## AgCl$_6$Cs$_2$Pt (space group P4/mmm)
r2SCAN+rVV10 results
density: 4.87 g/cm³
energy above competing phases: 4 meV/atom
cohesive energy: 3.31 eV/atom

## As$_3$Mn$_5$ (space group P6$_3$/mcm)
r2SCAN results
net moment: 0.53 μB/atom